Computed values

polar orthorhombic (Pca21) Hf0.5Zr0.5O2 with Sc on 12.5% of the cation sites and Nb on 12.5% of the cation sites, stress-free, one quasi-random Hf12Zr12Sc4Nb4O64 cell, single domain, axis 1 the long one and 3 along the polarization as counted from fluorite by PBEsol (remark: not checked against measurements) → piezoelectric constant d33 -2.0 pm/V, piezoelectric constant d31 -4.3 pm/V, piezoelectric constant d32 -2.6 pm/V, piezoelectric constant d15 -4.4 pm/V, piezoelectric constant d24 9.1 pm/V, piezoelectric constant d33,f of a clamped film (along c) -4.07 pm/V
adsorbed SiF₄ on a bare monoclinic HfO₂ (1̄11) surface, intact molecule, surface coverage 0.76 nm^-2 by rev-vdW-DF2//r2SCAN+rVV10 (remark: not checked against measurements; at best metastable, as a reacted form is lower in r2SCAN+rVV10) → adsorption energy (negative if bound) -1.61 eV